Calculated properties

Within DFT (PBEsol), the (001) surface of MnP-type NiSi (space group Pnma) (8.4 Å film) (remark: doubtful: it includes the strain energy of another functional's geometry) is found to have a surface energy σ of 2.2 J m⁻².